| Crystal | Space group | Method | Result |
|---|---|---|---|
| Zn2AsN3 | Cmc21 | PET-OMAD-S (machine-learned potential) | elastic Debye temperature 526.0 K |
| In2TlCs3O6 | C2/m | PBEsol | longitudinal speed of sound in a polycrystal 4.296 km/s; transverse speed of sound in a polycrystal 2.254 km/s; elastic Debye temperature 291.5 K |